DFT results

Calculations on SrIn₂(P₂O₇)₂ [C2/c, no. 15] with DFT (r2SCAN) yield a splitting of the top two valence bands of 0.00 eV. With r2SCAN+rVV10, we obtain for RhZr₆Br₁₅ [Im3̄m, no. 229] a splitting of the top two valence bands of 0.00 eV. With r2SCAN+rVV10, we obtain for Tl₂ReOCl₅ [I4mm, no. 107] a splitting of the top two valence bands of 1.56 eV. With r2SCAN+rVV10, we obtain for Tl₃PmEr₂Se₆ [C2/m, no. 12] a splitting of the top two valence bands of 1.01 eV. Calculations on Cs₃PrAc₂O₆ [C2/m, no. 12] with DFT (r2SCAN) yield a splitting of the top two valence bands of 0.01 eV. Calculations on NASICON-type Na₄Zr₂Ge₃O₁₂ with DFT (r2SCAN) yield a splitting of the top two valence bands of 0.03 eV. Calculations on LiSb₃O₄I₂ [Amm2, no. 38] with DFT (r2SCAN) yield a splitting of the top two valence bands of 0.08 eV. With DFT (r2SCAN), we obtain for K₂CdPb [Cmcm, no. 63] a splitting of the top two valence bands of 0.40 eV. With DFT (r2SCAN), we obtain for chalcopyrite silver aluminum sulfide a splitting of the top two valence bands of 0.24 eV. Calculations on NaLaCdCl6 [P-31c] with r2SCAN+rVV10 yield a splitting of the top two valence bands of 0.00 eV. With DFT (r2SCAN), we obtain for BaYON [Pca2₁, no. 29] a splitting of the top two valence bands of 0.00 eV. With DFT (r2SCAN), we obtain for RbK3Zn2H8 [P-3m1] a splitting of the top two valence bands of 0.19 eV.